Computed values

Al in bcc Mo (at the Σ13 (510)[001] STGB), solute in place of Mo, solute density per area 1.32 nm⁻²
functional: PBEsol + Landauer transport
remark: the same calculation in r2SCAN missed its lab check on pure metals' clean boundaries; may not be converged
solute-induced increase in specific grain boundary resistance: 0.098 fΩ m²
specific resistance: 0.658 fΩ m²
average electron reflection coefficient: 45.5 %
conductance per area from the Landauer formula: 0.6922 ×10¹⁵ S/m²

a 5-atom Ta cluster on Ir(111), lowest heaped or upright form
functional: r2SCAN+rVV10
remark: the program warned about an electronic state
closest Ta···Ta contact within the cluster: 2.67 angstrom
nearest-neighbour distance to surface Ir: 2.50 angstrom
total Bader charge of the cluster: 3.58 e
cluster-projected net spin moment, Hirshfeld scheme: 0.0 μ_B
cluster adhesion energy referenced to the unrelaxed gas-phase cluster in its supported shape (positive means bound): 21.14 eV

free-standing (110) film of 5 cation layers cut from zinc blende (F-43m) GaN, indexed with a = 4.5 Å, b = 4.5 Å, c = 4.5 Å, no adsorbates
functional: HSE06 on r2SCAN+rVV10 geometries
remark: this method missed its lab check; the k-mesh can miss a band edge
depth of the bulk valence band maximum below the average of the two surface vacuum levels: 6.66 eV

Co(CH3NC(CH3)NCH2)(Me-amd)* → Co(Me-amd)* + CH3NC(CH3)NCH2* on the Co/Si-terminated CoSi(100) surface, Me-amd: N,N'-dimethylacetamidinate
functional: harmonic transition-state theory on optB88-vdW//rev-vdW-DF2
remark: the same calculation in rev-vdW-DF2 missed its lab check on barriers; no saddle, and the path may rise further
decadic logarithm of the forward rate coefficient in s⁻¹ at 200 °C: 8.5
decadic logarithm of the forward rate coefficient in s⁻¹ at 300 °C: 9.2
decadic logarithm of the forward rate coefficient in s⁻¹ at 400 °C: 9.8
log10 kb (s⁻¹ per site, unit coverages) at 300 °C: 8.7

monoclinic HfO2 (P21/c), Mg on Hf's site next to N on O's site, charge 0, at a 3-fold site of O, C1 symmetry
functional: PBEsol at r2SCAN's lattice
length of the defect's N-O bond: 1.374 angstrom

amorphous InGaZnO4, O atom (bonded to 1 In, 1 Ga and 1 Zn; 3.14 Å from the defect) at an O vacancy holding one H (charge -1; as H on metal; the missing O was bonded to 1 In, 1 Ga and 1 Zn; nearest metals Zn at 2.0 Å, In at 2.1 Å, Ga at 2.2 Å, Ga at 2.6 Å and Ga at 2.9 Å)
functional: DFT (r2SCAN)
remark: such values missed their lab check; a learned potential made the glass; it may ionize in a larger cell; metals trap two of the electrons, and in HSE06 such forms are almost never as stable as charge +1
¹⁷O NMR quadrupolar coupling parameter C_Q: 4.76 MHz
η (EFG): 0.88

AlN (P63mc), ordered alloy with Mn on 1 of 8 Al sites, wurtzite structure, neutral Al7MnN8 cell of symmetry P3m1, in tension along [0001], other stresses relaxed
functional: DFT (r2SCAN)
Al-N bond length (most elongated bond of this type) under a tensile strain of 0%: 1.901 angstrom
Al-N bond length (most elongated bond of this type) under a tensile strain of 1%: 1.909 angstrom
Al-N bond length (most elongated bond of this type) under a tensile strain of 2.5%: 1.924 angstrom
Al-N bond length (most elongated bond of this type) under a tensile strain of 5%: 1.955 angstrom
Al-N bond length (most elongated bond of this type) under a tensile strain of 7.5%: 1.994 angstrom
Al-N bond length (most elongated bond of this type) under a tensile strain of 10%: 2.042 angstrom

PtAl2 (No. 225), V_Pt–H complex
functional: PBEsol on rescaled r2SCAN geometries
remark: not checked against measurements
log10 of the vacancy concentration per host atom required to trap 50% of the H at 100 °C: -6.9
log10 of the vacancy concentration per host atom required to trap 50% of the H at 400 °C: -4.1
log10 of the vacancy concentration per host atom required to trap 50% of the H at 800 °C: -2.7